First-principles data

SrAgVO4 [No. 11] / r2SCAN / minimum vanadium–oxygen bond distance d_min 1.70 Å / minimum silver–oxygen bond distance d_min 2.41 Å / minimum strontium–oxygen bond distance d_min 2.45 Å